Relaxed structures from a DFT study of Si on P's site at the In core of the perfect 60° dislocation in InP (F-43m)

They can include metastable forms and reference structures, such as a clean host or a free molecule. Learned potentials proposed many of the starting structures, and made any amorphous part.

The defect in the dipole's cell (In288P287Si, charge -1), relaxed in r2SCAN:
576
Lattice="19.6787 -20.5315 -0.9592 23.5939 20.5315 0.4259 0 0 16.707" pbc="T T T"
P 23.935 -3.849 -0.065
In 19.056 -2.973 -0.068
In 26.348 -2.992 -0.062
P 16.715 -3.878 0.041
P 21.713 -7.255 0.125
P 29.097 -7.186 0.132
In 24.119 -6.408 0.09
P 31.596 -3.563 0.073
P 21.512 -17.53 0.216
In 23.969 -16.655 0.208
P 24.137 -14.087 0.227
In 26.583 -13.254 0.229
P 26.645 -10.667 0.191
In 21.778 -9.815 0.202
In 29.081 -9.798 0.213
In 16.911 -6.415 0.21
In 31.528 -6.215 0.181
P 11.421 -0.627 0.239
In 16.806 -16.681 0.278
P 16.95 -14.125 0.345
In 19.343 -13.24 0.268
P 19.379 -10.683 0.265
In 14.627 -9.841 0.405
P 14.555 -7.311 0.414
In 34.25 -2.899 0.384
P 12.248 -10.698 0.544
In 12.062 -3.08 0.458
In 9.826 -6.611 0.648
P 42.138 -0.46 0.592
In 37.557 0.416 0.612
P 35.124 -0.455 0.746
P 7.409 -7.322 0.772
P 9.802 -4.122 0.806
P 38.009 2.954 0.781
In 5.352 -2.925 0.936
In 35.861 7.317 0.9
In 33.429 4.128 0.985
P 33.435 6.626 1.023
P 6.038 -0.44 1.146
In 1.313 0.468 1.113
P 31.062 3.282 1.101
In 31.014 10.693 1.113
In 8.569 0.389 1.166
P 9.212 2.902 1.195
In 28.66 7.358 1.189
P 28.617 9.885 1.216
In 11.795 3.607 1.276
In 26.464 3.873 1.342
P 11.774 6.253 1.254
P 26.313 6.421 1.303
In 14.189 7.208 1.318
P 14.209 9.821 1.254
P 21.485 9.812 1.342
In 16.648 10.663 1.329
In 23.882 10.695 1.31
P 16.73 13.24 1.336
P 23.949 13.252 1.35
In 26.34 14.161 1.302
P 16.858 2.954 1.439
P 19.117 6.386 1.379
In 21.52 7.25 1.367
In 19.17 14.095 1.372
P 19.4 16.657 1.438
P 26.54 16.709 1.399
In 21.854 17.552 1.444
P 14.923 -0.555 1.464
In 31.519 0.826 1.529
P 24.117 2.961 1.463
In 19.266 3.821 1.467
In 17.265 0.403 1.626
P 22.171 -0.461 1.715
P 29.342 -0.406 1.658
In 24.539 0.427 1.704
P 20.286 -3.848 2.041
In 22.669 -2.987 1.998
P 27.688 -3.797 2.061
In 15.503 -3.003 2.111
In 30.131 -2.872 2.085
P 25.379 -7.24 2.189
In 20.49 -6.399 2.207
In 27.803 -6.373 2.203
In 20.352 -16.658 2.312
In 22.939 -13.229 2.316
P 22.993 -10.663 2.292
P 30.279 -10.722 2.315
In 25.415 -9.814 2.272
P 18.112 -7.275 2.299
P 32.733 -7.161 2.298
P 17.935 -17.567 2.36
P 20.523 -14.098 2.351
In 15.8 -13.239 2.443
In 18.189 -9.823 2.358
P 15.807 -10.697 2.48
In 13.363 -6.474 2.516
In 35.207 -6.389 2.455
P 13.223 -3.954 2.525
P 35.394 -3.813 2.511
In 11.05 -9.902 2.649
In 37.91 -2.993 2.573
P 11.016 -7.394 2.719
P 38.586 -0.49 2.729
In 41.028 0.431 2.698
In 33.992 0.667 2.753
In 6.282 -6.43 2.878
In 8.773 -3.169 2.923
In 36.93 3.91 2.876
P 6.371 -3.896 3.006
P 34.537 3.152 3.016
P 37.008 6.442 2.971
In 32.245 7.399 3.13
P 2.447 -0.423 3.197
In 4.914 0.468 3.23
In 29.909 4.054 3.218
P 32.214 9.91 3.192
P 9.524 -0.727 3.287
P 5.476 2.998 3.254
In 7.987 3.8 3.279
P 8.104 6.385 3.282
P 29.86 6.57 3.271
In 10.57 7.189 3.329
In 13.007 10.748 3.326
In 27.44 10.74 3.312
In 13.559 0.259 3.427
P 13.139 2.841 3.387
P 15.453 6.367 3.423
In 25.114 7.279 3.395
P 17.866 9.801 3.422
P 25.067 9.831 3.391
In 20.284 10.665 3.434
P 27.477 13.277 3.378
In 22.779 14.116 3.447
P 27.639 3.017 3.452
In 15.556 3.781 3.497
In 22.901 3.84 3.537
P 22.735 6.395 3.458
In 17.878 7.228 3.461
P 20.365 13.23 3.456
P 23.008 16.672 3.524
In 25.427 17.594 3.501
P 20.52 2.965 3.573
In 28.134 0.514 3.719
P 18.544 -0.458 3.757
P 25.799 -0.456 3.815
In 20.918 0.422 3.766
P 23.943 -3.84 4.11
In 19.055 -2.974 4.108
In 26.356 -2.977 4.111
P 16.714 -3.88 4.217
P 21.717 -7.252 4.301
P 29.094 -7.186 4.309
In 24.124 -6.402 4.265
P 31.575 -3.564 4.251
P 21.515 -17.529 4.395
In 23.971 -16.654 4.385
P 24.137 -14.086 4.404
In 26.584 -13.254 4.406
In 19.34 -13.241 4.445
P 19.38 -10.683 4.442
P 26.645 -10.667 4.368
In 21.779 -9.813 4.378
In 29.081 -9.799 4.39
In 16.909 -6.418 4.387
In 31.522 -6.216 4.36
P 11.421 -0.625 4.417
In 16.795 -16.684 4.454
P 16.945 -14.127 4.522
In 14.623 -9.846 4.58
P 14.553 -7.316 4.59
In 12.063 -3.078 4.636
In 34.199 -2.877 4.583
P 12.244 -10.709 4.719
In 9.826 -6.608 4.825
P 42.153 -0.468 4.775
P 34.93 -0.381 4.847
In 37.427 0.438 4.792
P 7.408 -7.312 4.951
P 9.803 -4.12 4.983
P 37.987 2.957 4.955
In 5.352 -2.927 5.115
In 33.451 4.071 5.127
In 35.857 7.305 5.074
P 33.438 6.58 5.188
P 6.036 -0.441 5.325
In 8.568 0.388 5.344
In 1.323 0.469 5.292
P 31.09 3.208 5.285
In 31.01 10.706 5.293
P 9.211 2.902 5.372
P 11.774 6.255 5.43
In 28.647 7.381 5.357
P 14.209 9.825 5.43
P 28.611 9.902 5.392
In 11.795 3.608 5.453
In 26.443 3.878 5.535
P 26.308 6.426 5.482
In 14.189 7.21 5.494
In 21.523 7.249 5.547
P 21.488 9.811 5.522
In 16.647 10.67 5.501
In 23.886 10.693 5.488
P 16.729 13.251 5.505
P 23.95 13.251 5.528
In 19.174 14.093 5.548
In 26.343 14.157 5.483
P 14.925 -0.555 5.641
P 16.861 2.954 5.616
P 24.103 2.959 5.64
In 19.27 3.82 5.645
P 19.12 6.384 5.558
P 19.403 16.653 5.617
P 26.54 16.706 5.579
In 21.858 17.546 5.621
In 17.267 0.403 5.804
P 22.169 -0.463 5.885
P 29.331 -0.415 5.868
In 24.536 0.426 5.861
P 20.286 -3.848 6.216
P 27.687 -3.797 6.237
In 22.669 -2.988 6.172
In 15.504 -3.003 6.287
In 30.132 -2.889 6.285
In 31.406 0.89 6.251
In 25.414 -9.815 6.449
P 25.378 -7.241 6.366
In 20.49 -6.399 6.383
In 27.802 -6.375 6.381
P 17.927 -17.57 6.534
In 20.345 -16.66 6.487
P 20.52 -14.1 6.527
In 22.937 -13.23 6.492
P 22.992 -10.664 6.468
P 30.279 -10.722 6.492
In 18.189 -9.822 6.534
P 18.112 -7.275 6.475
P 32.732 -7.159 6.474
In 15.801 -13.237 6.622
In 35.206 -6.384 6.626
P 15.807 -10.696 6.657
In 13.363 -6.476 6.692
P 13.223 -3.955 6.701
P 35.392 -3.807 6.674
In 37.908 -2.989 6.748
In 11.05 -9.904 6.824
P 11.016 -7.395 6.895
P 38.551 -0.479 6.866
In 41.003 0.431 6.854
In 34.049 0.688 7.02
In 6.282 -6.432 7.06
In 8.773 -3.17 7.101
In 36.943 3.917 7.065
P 37.008 6.447 7.15
P 6.371 -3.898 7.184
P 34.547 3.175 7.201
In 32.251 7.394 7.286
P 2.443 -0.423 7.38
In 4.912 0.468 7.409
P 5.475 2.998 7.432
In 29.899 4.094 7.358
P 29.854 6.597 7.431
P 32.215 9.906 7.36
P 9.524 -0.728 7.463
In 7.987 3.799 7.456
P 8.104 6.385 7.459
In 10.57 7.189 7.506
In 13.007 10.749 7.503
In 27.444 10.732 7.501
In 13.558 0.258 7.604
P 13.139 2.841 7.562
P 27.643 3.012 7.623
P 15.453 6.367 7.598
P 22.739 6.393 7.639
In 17.877 7.23 7.635
In 25.117 7.281 7.578
P 17.864 9.805 7.594
P 25.068 9.832 7.572
In 20.283 10.667 7.61
P 20.363 13.232 7.635
P 27.479 13.27 7.56
In 22.778 14.116 7.625
In 15.556 3.781 7.672
In 22.902 3.837 7.722
P 23.004 16.672 7.705
In 25.424 17.596 7.678
P 20.521 2.964 7.754
P 18.551 -0.457 7.934
In 20.927 0.422 7.944
In 28.065 0.491 7.913
P 25.748 -0.475 7.991
P 23.936 -3.847 8.287
In 19.056 -2.974 8.285
In 26.349 -2.99 8.29
In 24.119 -6.407 8.442
P 16.715 -3.879 8.394
P 31.586 -3.566 8.435
P 26.643 -10.669 8.544
P 21.713 -7.255 8.477
P 29.094 -7.188 8.487
In 31.523 -6.219 8.541
P 21.506 -17.531 8.571
In 16.797 -16.685 8.635
In 23.965 -16.656 8.561
P 24.134 -14.088 8.58
In 26.581 -13.256 8.583
In 19.339 -13.242 8.622
P 19.378 -10.684 8.619
In 21.777 -9.816 8.555
In 29.079 -9.801 8.567
In 16.91 -6.417 8.563
P 11.421 -0.627 8.593
P 16.946 -14.128 8.699
In 14.624 -9.845 8.758
P 14.554 -7.315 8.767
In 12.062 -3.08 8.812
In 34.228 -2.89 8.771
P 12.245 -10.707 8.896
P 42.116 -0.457 8.948
In 9.826 -6.612 9.002
P 35.025 -0.418 9.032
In 37.483 0.423 8.987
P 7.409 -7.325 9.129
P 37.997 2.953 9.138
P 9.803 -4.124 9.16
In 5.353 -2.926 9.291
In 33.426 4.101 9.298
In 35.856 7.306 9.255
P 31.059 3.244 9.428
P 33.432 6.605 9.36
P 6.04 -0.442 9.5
In 8.57 0.389 9.52
In 1.298 0.468 9.466
P 9.212 2.902 9.548
In 31.015 10.69 9.471
In 11.796 3.607 9.629
P 11.774 6.254 9.606
In 28.666 7.351 9.556
P 14.209 9.823 9.605
P 28.619 9.878 9.577
In 26.462 3.876 9.715
P 19.117 6.385 9.733
P 26.315 6.422 9.663
In 14.189 7.209 9.669
In 21.52 7.249 9.722
P 21.485 9.811 9.697
In 16.646 10.671 9.675
In 23.882 10.693 9.666
P 16.725 13.251 9.677
P 23.949 13.25 9.705
In 19.168 14.1 9.724
In 26.34 14.16 9.658
P 14.924 -0.556 9.817
P 16.858 2.953 9.792
P 24.117 2.959 9.822
In 19.266 3.82 9.822
P 19.391 16.663 9.799
P 26.541 16.708 9.754
In 21.848 17.552 9.799
P 29.309 -0.428 10.027
In 17.265 0.402 9.978
P 22.173 -0.461 10.07
In 24.541 0.425 10.06
In 31.438 0.848 10.16
P 20.286 -3.848 10.394
P 27.677 -3.806 10.414
In 22.669 -2.988 10.351
P 25.373 -7.246 10.542
In 15.503 -3.005 10.464
In 30.121 -2.899 10.457
P 22.989 -10.667 10.645
In 25.411 -9.819 10.625
In 20.49 -6.399 10.56
In 27.797 -6.383 10.558
P 17.924 -17.572 10.717
In 20.34 -16.662 10.666
P 20.518 -14.102 10.705
In 22.935 -13.233 10.669
P 30.277 -10.727 10.668
In 18.188 -9.822 10.712
P 18.112 -7.275 10.652
P 32.731 -7.171 10.651
In 15.799 -13.237 10.799
P 15.807 -10.696 10.834
In 35.204 -6.389 10.804
In 13.362 -6.477 10.87
P 13.223 -3.957 10.878
P 35.377 -3.824 10.877
In 37.886 -2.981 10.932
In 11.049 -9.907 11.002
P 11.015 -7.399 11.072
P 38.534 -0.473 11.098
In 40.984 0.428 11.052
In 33.985 0.686 11.124
In 6.283 -6.433 11.233
In 36.931 3.91 11.243
In 8.774 -3.17 11.277
P 34.534 3.176 11.341
P 37.01 6.443 11.325
P 6.371 -3.899 11.36
P 2.444 -0.424 11.545
In 32.258 7.378 11.48
P 32.217 9.893 11.544
P 9.525 -0.728 11.64
In 4.911 0.468 11.58
P 5.474 2.997 11.606
In 7.986 3.798 11.632
In 29.939 4.02 11.583
P 8.102 6.382 11.635
P 29.873 6.541 11.629
P 13.138 2.84 11.74
In 10.568 7.186 11.682
P 25.067 9.831 11.747
In 13.005 10.743 11.678
In 27.44 10.739 11.669
P 27.477 13.275 11.733
In 13.559 0.258 11.78
P 27.653 3.009 11.813
In 15.555 3.781 11.849
P 15.452 6.367 11.775
P 22.735 6.395 11.814
In 17.876 7.231 11.811
In 25.114 7.28 11.753
P 17.862 9.805 11.769
In 20.281 10.667 11.785
P 20.361 13.231 11.807
In 22.776 14.116 11.799
P 20.52 2.965 11.928
In 22.901 3.84 11.895
P 23.006 16.672 11.875
In 25.424 17.594 11.853
P 18.543 -0.459 12.11
In 20.916 0.422 12.119
In 28.127 0.501 12.106
P 25.792 -0.461 12.179
P 23.939 -3.844 12.464
In 19.055 -2.975 12.462
In 26.351 -2.984 12.468
In 24.121 -6.405 12.619
P 16.713 -3.88 12.571
P 31.552 -3.614 12.603
P 21.512 -17.531 12.746
In 23.968 -16.657 12.737
P 26.638 -10.675 12.721
In 21.777 -9.815 12.732
In 29.073 -9.812 12.744
P 21.714 -7.254 12.655
P 29.081 -7.206 12.663
In 16.908 -6.419 12.74
In 31.507 -6.242 12.713
In 16.781 -16.687 12.812
P 24.134 -14.09 12.756
In 26.58 -13.26 12.759
In 19.338 -13.243 12.799
P 19.379 -10.685 12.795
P 11.422 -0.626 12.77
P 16.945 -14.129 12.876
In 14.621 -9.848 12.934
P 14.552 -7.317 12.944
In 34.159 -2.863 12.949
In 12.063 -3.079 12.989
P 12.243 -10.713 13.073
P 42.15 -0.468 13.113
In 9.826 -6.61 13.178
Si 34.807 -0.377 13.25
In 37.326 0.423 13.183
P 7.409 -7.32 13.303
P 9.803 -4.122 13.337
P 37.986 2.939 13.315
In 35.855 7.299 13.43
In 5.351 -2.926 13.467
In 33.459 4.044 13.478
P 33.44 6.56 13.546
In 1.318 0.468 13.637
In 31.014 10.696 13.645
P 6.035 -0.441 13.675
In 8.566 0.388 13.696
P 9.21 2.901 13.725
P 31.122 3.125 13.651
In 28.654 7.371 13.707
P 28.614 9.894 13.743
In 11.794 3.607 13.806
P 11.773 6.253 13.783
P 26.312 6.421 13.836
In 14.188 7.208 13.847
P 14.208 9.821 13.783
In 23.882 10.695 13.841
In 26.34 14.159 13.835
In 26.456 3.873 13.896
P 19.117 6.387 13.909
In 21.52 7.251 13.9
P 21.485 9.813 13.873
In 16.646 10.667 13.852
P 16.727 13.245 13.854
P 23.947 13.253 13.881
In 19.168 14.094 13.898
P 26.539 16.708 13.931
P 14.924 -0.555 13.995
P 16.859 2.954 13.969
P 24.11 2.961 13.995
In 19.267 3.822 13.998
P 19.4 16.653 13.964
In 21.853 17.547 13.972
P 22.163 -0.464 14.24
P 29.378 -0.415 14.224
In 17.266 0.403 14.157
In 24.527 0.426 14.218
In 22.668 -2.989 14.527
P 20.285 -3.849 14.57
P 27.682 -3.802 14.593
In 15.503 -3.003 14.641
In 30.129 -2.901 14.629
P 25.375 -7.244 14.72
In 20.49 -6.399 14.737
In 27.799 -6.379 14.734
In 20.347 -16.66 14.84
In 22.937 -13.231 14.846
P 22.991 -10.665 14.822
P 30.277 -10.727 14.846
In 25.413 -9.817 14.802
P 18.112 -7.274 14.828
P 32.733 -7.17 14.827
P 17.933 -17.57 14.885
P 20.521 -14.1 14.881
In 18.19 -9.821 14.888
In 31.425 0.882 14.854
In 15.803 -13.234 14.974
P 15.808 -10.693 15.011
In 13.363 -6.476 15.046
In 35.212 -6.405 14.989
P 35.404 -3.847 15.016
P 13.223 -3.955 15.055
In 37.906 -2.991 15.098
In 11.05 -9.904 15.177
P 11.016 -7.396 15.248
P 38.592 -0.487 15.199
In 41.022 0.428 15.202
In 6.282 -6.433 15.41
In 36.95 3.92 15.414
P 6.371 -3.898 15.536
In 8.773 -3.17 15.453
In 34.15 0.722 15.481
P 37.012 6.452 15.506
P 34.542 3.218 15.595
In 32.256 7.385 15.64
P 2.443 -0.422 15.727
In 29.929 4.083 15.7
P 32.218 9.899 15.714
P 9.524 -0.728 15.816
In 4.911 0.468 15.76
P 5.475 2.998 15.784
In 7.986 3.798 15.809
P 8.103 6.383 15.812
P 29.858 6.587 15.782
In 27.443 10.733 15.847
P 13.138 2.841 15.916
In 10.569 7.186 15.86
In 25.117 7.282 15.927
P 17.862 9.805 15.948
P 25.066 9.833 15.922
In 13.005 10.744 15.858
P 27.478 13.271 15.91
In 13.558 0.258 15.957
P 27.667 2.999 15.974
In 15.555 3.781 16.026
P 15.452 6.367 15.952
P 22.737 6.395 15.99
In 17.875 7.231 15.989
In 20.28 10.668 15.963
P 20.36 13.232 15.985
In 22.775 14.117 15.977
In 25.423 17.597 16.03
P 20.52 2.966 16.105
In 22.901 3.839 16.072
P 23.004 16.674 16.055
P 18.548 -0.456 16.288
P 25.742 -0.479 16.343
In 20.924 0.423 16.298
In 28.065 0.464 16.251
